When the hydrolysis of the Si–C bond in Si(OH)2F-CH2SiH3 (a cluster model of SiC or SiCO) by water in aqueous solution (3 further explicit waters, in pure water, associative path) is calculated with LC-ωPBE-D3(BJ)/SMD//B3LYP-D4 (remark: this method missed its lab check), the Gibbs free energy of association of the separated reactants into the reactant complex at 25 °C is 11.3 kJ/mol, the Gibbs free energy of the intermediate (adduct) relative to the separated reactants at 25 °C is 81.9 kJ/mol, the free energy of the second transition state (Si–C bond breaking, 3 hydrogen transfers) with respect to the isolated reactants at 25 °C is 171.5 kJ/mol and the product-complex free energy at 25 °C, referenced to the free reactants is -59.0 kJ/mol.
We ran HISS on Si substituting for C close to the interface between SiO2 and 4H-SiC(11-20) (2.0 Å into the 4H-SiC from interface 2, at a site bonded to 4 Si) (remark: one site in one model; a metastable level in HSE06; includes a wider rearrangement of the stack; not converged with the cell's size; its depth differs with its charge; the same calculation in HSE06 missed its lab check) and found that its +2/+1 trap level above the valence band edge of 4H-SiC is 1.67 eV.